{"compound": "La3Ag", "space_group": "Pm-3m, No. 221", "system": "(100)-oriented surface", "method": "r2SCAN+rVV10", "surface energy per unit area [J/m2]": 0.9}